Calculated properties

rev-vdW-DF2//r²SCAN+rVV10 gives the reaction BuCCH → C6H9* + H* (by C-H scission, with the H going to the surface's N; BuCCH = 1-hexyne) on clean TiN(100) (A = 1.16 nm² per cell) (remark: r2SCAN+rVV10 missed its lab check on barriers) an activation barrier (from the adsorbed state) of 0.95 eV and a transition-state energy (relative to the separated reactants) of 0.16 eV.

ωB97M-V//PBE0-D3(BJ) predicts that the gas-phase reaction Zn(GeH3)Cl → ZnCl + GeH3 has a bond dissociation enthalpy at 298 K of 287.3 kJ/mol, a Gibbs energy of reaction at 298 K and 1 bar of 242 kJ/mol, a Gibbs energy of reaction at 500 K and 1 bar of 209 kJ/mol and a Gibbs energy of reaction at 700 K and 1 bar of 178 kJ/mol.

PBEsol ΔSCF on r²SCAN+rVV10 geometries gives an F atom (bonded to C of the surface; accepting an H bond from O) of reacted F2 (split into F (on Si) and CH3F (with CH3 from the slab, with no bond to the surface)) on TMS-functionalized α-cristobalite SiO2(101) with 2.4 O-TMS and 2.4 OH per nm² (adsorption density 0.61 nm⁻²) (remark: not checked against measurements; one of several forms of this termination; other products may be lower) a core-level F 1s binding-energy shift (relative to F bonded to F in gaseous F2) of -5.12 eV.

rev-vdW-DF2 gives the reaction Al(C2H5)2(dmap)* → Al(C2H5)2* + dmap* on Al-terminated θ-CuAl2(001) (dmap: 1-dimethylamino-2-propoxide) (remark: this method puts whole depositions too far uphill) a reaction energy (each species adsorbed separately) of 0.25 eV.

LAK on r²SCAN geometries predicts that an O atom (bonded to 3 Ga; 3.24 Å from the defect) at an O vacancy (charge +2; the missing O was bonded to 3 Ga; nearest metals Ga at 2.0 Å, Ga at 2.1 Å, Ga at 2.5 Å, In at 3.0 Å and Ga at 3.3 Å) in amorphous indium gallium oxide with an atomic In:Ga ratio of 1:5 (remark: such values missed their lab check; a learned potential made the glass) has a quadrupole coupling C_Q of ¹⁷O of 5.85 MHz.

r²SCAN-D4//ωB97X-D3(BJ) gives ion-pair production in the gas phase (e + GaH(OH)2 → Ga(OH)2⁺ + H⁻ + e) (remark: not checked against measurements) a thermochemical threshold energy at 0 K of 10.47 eV.

rev-vdW-DF2 gives an adlayer of PhMe on Mo(110) (in-plane cell area 1.12 nm²) a work function (0.9 per nm²) of 4.11 eV, a mean Bader charge per adsorbate (0.9 per nm²) of -0.96 e, a work function (1.8 per nm²) of 3.70 eV, a mean Bader charge per adsorbate (1.8 per nm²) of -1.05 e, a work function (2.7 per nm²) of 3.31 eV and a mean Bader charge per adsorbate (2.7 per nm²) of -1.20 e.

HSE06 predicts that a Si vacancy near the interface of SiO2 on Si(001) (model 3) (4.8 Å into the Si from interface 2, at a site bonded to 4 Si) (remark: one site in one model; the defect moves or rebonds away from this site) has a net spin moment (charge state -1) of 1 μB, a shortest distance across the vacancy, Si-Si (charge state -1) of 2.39 Å and a largest Hirshfeld spin of one atom, on Si (charge state -1) of 0.38 μB.

ωB97M(2)//PBE0-D3(BJ) gives the gas-phase reaction [Ga(OtBu)]2 → 2 Ga(OtBu) (remark: not checked against measurements) a dissociation enthalpy at 298 K of 114.8 kJ/mol.

r²SCAN+rVV10 gives Ir ad-cluster of 4 atoms on Ta(110) (most stable horizontal arrangement) a shortest Ir-Ir distance within the cluster of 2.76 Å, a shortest distance to a surface Ta atom of 2.46 Å, a net Bader charge on the cluster of -4.04 e, a net Hirshfeld spin moment on the cluster of 0.0 μB and an adhesion energy against the free cluster frozen in this shape (positive if bound) of 26.57 eV.

a collision-limit estimate on ωB97M-V//PBE0-D3(BJ) gives the gas-phase reaction GeMe3(OPh) → GeMe3 + OPh (remark: not checked against measurements) a log10 of an upper bound on the high-pressure rate constant in s⁻¹ (200 °C) of -16.8, a log10 of an upper bound on the high-pressure rate constant in s⁻¹ (300 °C) of -10.5 and a log10 of an upper bound on the high-pressure rate constant in s⁻¹ (400 °C) of -6.0.

r²SCAN + Boltzmann transport with a constant relaxation time predicts that C15 TiCr2 (r²SCAN geometry) (remark: this method missed its lab check on Hall coefficients for a constant mean free path; the mean Hall coefficient's sign depends on the scattering that is assumed) has an ordinary weak-field Hall coefficient at 295 K (negative if electron-like) of 0.669 ×10⁻¹⁰ m³/C.

DD-PBE0 gives F occupying the oxygen site in a-In2O3 (former O site (4 × In, originally 2.05, 2.11, 2.20, 2.23 Å), E_F at CB edge, vs. 1/2 F2 and 1/2 O2) (remark: a learned potential made the glass; not checked against measurements; one site in one model; the ion has left its site, so it's more like an interstitial near a neutral vacancy) a formation energy (charge -1) of 0.56 eV.

r²SCAN-D4//ωB97X-D3(BJ) predicts that the SiI3⁻ + F dissociation channel of electron attachment to an isolated SiFI3 molecule (remark: not checked against measurements) has a thermochemical threshold energy at 0 K of 2.93 eV.

r²SCAN + T-matrix gives a calcium-for-silicon substitution in 4H-SiC (P63mc) (quasicubic silicon position in the 4H lattice, net charge +1, spin magnetic moment 3 μ_B) (remark: not checked against measurements; the defect's scattering is probably a little low; a weak resonance can come from the cell's size; leaves out scattering by the defect's spin or reorientation) a resonant phonon-scattering frequency of 4.0 THz.

r²SCAN+rVV10 predicts that one NO molecule in Si40O40N18C10H14 model of amorphous SiOCN with 11 at.% hydrogen (at the minimum-energy site of one simulation cell, centre 2.84 Å from the closest atom of the guest-free glass, closest contact O···H = 2.57 Å) (remark: not checked against measurements; the glass is a bond-switching model; the search can miss sites where the gas takes an electron or reacts) has a solution energy (from the free gas, negative if bound) of -0.36 eV and a zero-point correction to the solution energy of 0.02 eV.

PBEsol with a finer k-mesh on r²SCAN+rVV10 geometries predicts that the short-circuited Mo(110)/Pca2_1-Hf0.5Zr0.5O2(001)/Mo(110) heterostructure (8 cation planes thick, ordered alloy, bcc Mo strained to fit the film, abrupt single-domain model, polarization counted from cubic fluorite, polarized from bottom to top, with one O vacancy in the outermost layer at the top interface, one per 79 Å², neutral cell) (remark: not checked against measurements) has a vacancy formation energy (relative to O2 at 0 K, uncorrected) of 4.03 eV.

r²SCAN gives an In atom (bonded to 6 O; 3.49 Å from the defect) at an O vacancy (charge 0; the missing O was bonded to 2 In and 2 Zn; nearest metals In at 1.5 Å, Zn at 1.9 Å, In at 2.6 Å, Zn at 3.0 Å and Zn at 3.0 Å) in amorphous indium zinc oxide with an atomic In:Zn ratio of 1:2 (remark: such values missed their lab check, which had only other elements; a learned potential made the glass; the sign means little, as η is near 1) a quadrupole coupling C_Q of ¹¹⁵In of 118 MHz and a field-gradient asymmetry η of 0.92.

TASK predicts that interstitial carbon close to the interface of SiO2 with the (1-100) face of 4H-SiC (0.1 Å into the amorphous SiO2 from interface 1, bonded to 1 C + 1 O + 1 Si at charge +2, bonded to 1 C + 3 Si at charge -2) (remark: one site in one model; a metastable level in HSE06; the same calculation in HSE06 missed its lab check) has a transition level above valence band of 4H-SiC (+2/+1) of 0.14 eV.

HSE06 on r²SCAN geometries predicts that an O atom (bonded to 3 In and 1 Ga; 3.27 Å from the defect) at interstitial H (charge -1; as H on metal; nearest metals Ga at 1.6 Å, In at 2.5 Å, In at 2.7 Å, Ga at 3.2 Å and Ga at 3.3 Å) in In-Ga-Zn oxide (amorphous, 3:2:1 metal atomic ratio) (remark: such values missed their lab check; a learned potential made the glass; usually not the lowest form at this charge; includes a lasting rearrangement of the glass; the sign means little, as η is near 1) has a quadrupole coupling C_Q of ¹⁷O of 2.12 MHz.

harmonic transition-state theory on RPBE//rev-vdW-DF2 predicts that the elementary step AlF3* + * → AlF2* + F* on Rh(111) has a log10 of the forward rate constant in s⁻¹ (200 °C) of 0.9, a log10 of the forward rate constant in s⁻¹ (300 °C) of 3.1, a log10 of the forward rate constant in s⁻¹ (400 °C) of 4.6, a log10 of the backward rate constant in s⁻¹ (300 °C, per site at unit coverages) of 11.9 and a log10 of the reaction probability per collision from the gas (300 °C) of -8.5.

r²SCAN ΔSCF predicts that an N atom (bonded to 4 Ti at 1.91 to 2.18 Å; 0.3 Å into the electrode from the electrode's outer plane) in a stack of monoclinic HfO2(010) sandwiched between TiN(001) electrodes with an excess of 7.5 O atoms/nm² (remark: atoms' shifts narrowly missed their lab check; one small model of the interface) has a core-level N 1s binding energy (from the Fermi level, calibrated to one measured line) of 395.91 eV and a core-level N 1s binding-energy shift (relative to the mean line inside the electrode) of -1.15 eV.

CCSD(T)//ωB97X-D3(BJ) predicts that the gas-phase dissociation SnF2(OH) → SnF2 + OH (remark: not checked against measurements) has a bond dissociation energy at 0 K of 1.58 eV.

r²SCAN-D4//ωB97X-D3(BJ) gives gaseous SbH2(SiH3) (name: dihydrido(silyl)antimony) (remark: not checked against measurements) a vertical ionization energy of 9.21 eV and an adiabatic ionization energy of 8.56 eV.

r²SCAN+rVV10 gives monoclinic (P21/c) HfO2 with Ce on 12.5% of the cation sites (stress-free, one quasi-random Hf28Ce4O64 cell) (remark: not checked against measurements) a Hill bulk modulus of 164 GPa and a Hill shear modulus of 85 GPa.

r²SCAN-D4/SMD//B3LYP-D4 gives the aqueous cleavage of the Si-N bond of Si(NH2)2F-NHSiH3 (a cluster model of silicon nitride) by H3PO4 (3 further explicit waters, etchant at 1 mol/L, associative path) (remark: this method missed its lab check; probably overstates the barrier, as another protonated group would leave first; ωB97M-V's Si-N barriers are far below those from measured etch rates) a Gibbs energy barrier at 25 °C (largest rise from the reactants or any minimum reached first) of 26.4 kJ/mol and a log10 of the Eyring rate per bond in s⁻¹ (25 °C, 1 mol/L of etchant) of 8.2.

ωB97M-V without VV10//ωB97X-D3(BJ) predicts that gaseous LaCl2(OMe) (name: dichloro(methoxo)lanthanum) (remark: not checked against measurements) has a mean static electronic polarizability of 13.4 Å³.

r²SCAN predicts that R3c LiNbO3 with a 180° domain wall on (10-10) (X-wall, c-plane equibiaxial strain of -3%) (remark: not checked against measurements) has a wall energy of 216 mJ/m², a barrier for the whole wall to move one step of 36.7 mJ/m² and a change in polarization across the wall of 179.9 μC/cm².

transition-state theory on PBE0-D3(BJ) predicts that the gas-phase reaction AlH2Br → AlH + HBr (remark: not checked against measurements; the saddle lies below the separated products) has a log10 of the high-pressure rate constant in s⁻¹ (200 °C) of -15.3, a log10 of the high-pressure rate constant in s⁻¹ (300 °C) of -10.2 and a log10 of the high-pressure rate constant in s⁻¹ (400 °C) of -6.6.

r²SCAN predicts that the silicon–vacancy complex (Si_Hf–V_O) in hafnium zirconium oxide HfZrO4 (Pc) (ferroelectric orthorhombic phase with alternating (001) planes of Hf and Zr, q = 0, at the O site neighboring 2 Hf at 2.04–2.13 Å and 1 Zr at 2.17 Å) has a Bader charge of O (mean over 2 atoms 3.6 Å from the defect's centre) of -1.34 e.

harmonic transition-state theory on r²SCAN+rVV10//rev-vdW-DF2 gives the reaction H2O* + Cl* → HCl* + OH* on Si-terminated TaSi2(10-12) (remark: the same calculation in rev-vdW-DF2 missed its lab check on barriers) a log10 of the forward rate constant in s⁻¹ (200 °C, per site at unit coverages) of 6.4, a log10 of the forward rate constant in s⁻¹ (300 °C, per site at unit coverages) of 7.4, a log10 of the forward rate constant in s⁻¹ (400 °C, per site at unit coverages) of 8.1 and a log10 of the backward rate constant in s⁻¹ (300 °C, per site at unit coverages) of 10.2.

r²SCAN on r²SCAN+rVV10 geometries predicts that a surface Si atom (bonded to 4 Si; 0.8 Å below the surface's top heavy atom; one of 9 alike) of Si(111) slab with every first-layer Si singly terminated by H has a Bader charge of Si (ground state) of -0.06 e and a Bader charge of Si (with the core hole, counting its charge) of -1.57 e.